DFT results

Q: What does DFT-PBE give for the (001) gamma-lithium aluminium oxide surface (4.7 Å slab) (remark: doubtful: it includes the strain energy of another functional's geometry)?
A: The surface energy is 1.59 J/m².

Task: estimate the DFT-PBE result for the (100) WMo surface [No. 65] (7.9 Å slab).
Answer: surface energy 3.70 J/m²

Task: estimate the PET-OMat-S (machine-learned potential) result for the (001) WMo2 surface [No. 69] (13.3 Å slab).
Answer: surface energy 2.80 J/m²

Q: What does MACE-MPA-0 (machine-learned potential) give for the (110) B2 ScRh surface [No. 221] (13.5 Å slab)?
A: The surface energy is 1.51 J/m².

Task: estimate the DFT-PBEsol result for the (100) Hf2Al3 surface [No. 43] (7.1 Å slab).
Answer: surface energy 1.95 J/m²

Task: estimate the DFT (r2SCAN) result for the (11-20) Hf2ZrCN surface [No. 160] (9.7 Å slab).
Answer: surface energy 2.70 J/m²

Q: What does DFT (LDA) give for the (11-20) TiMoC2 surface [No. 166] (7.6 Å slab) (remark: doubtful: it includes the strain energy of another functional's geometry)?
A: The surface energy is 3.50 J/m².

Q: What does DFT-PBEsol give for the (110) ScCoSn surface [No. 69] (4.6 Å slab)?
A: The surface energy is 1.16 J/m².

Q: What does SevenNet-0 (machine-learned potential) give for the (001) RbBiO2 surface [No. 15] (12.6 Å slab)?
A: The surface energy is 0.28 J/m².

Q: What does DFT (r2SCAN) give for the (001) iron diantimonide surface [No. 58] (7.8 Å slab) (remark: doubtful: it includes the strain energy of another functional's geometry)?
A: The surface energy is 1.25 J/m².

Task: estimate the EAM (force field) result for the (10-10) hexagonal close-packed titanium surface (12.7 Å slab).
Answer: surface energy 1.36 J/m²
Experiment gives Ti (P63/mmc) a mean surface energy of 1.7 J/m².

Q: What does DFT-PBE give for the (10-10) surface of δ′-NbN [P63/mmc] (5.1 Å film) (remark: doubtful: it includes the strain energy of another functional's geometry)?
A: The surface energy is 2.16 J/m².

Q: What does DFT (r2SCAN) give for the (11-20) ZrTiC2 surface [No. 166] (9.6 Å slab) (remark: doubtful: it includes the strain energy of another functional's geometry)?
A: The surface energy is 3.42 J/m².

Q: What does DFT-PBE give for the (001) surface of LuNbO4 [P21] (16.0 Å film)?
A: The surface energy is 1.70 J/m².

Q: What does DFT-PBEsol give for the (010) TiNbGe2 surface [No. 65] (7.0 Å slab)?
A: The surface energy is 1.31 J/m².

Task: estimate the DFT (LDA) result for the (100) NiCuAl surface [No. 44] (4.1 Å slab) (remark: doubtful: it includes the strain energy of another functional's geometry).
Answer: surface energy 2.63 J/m²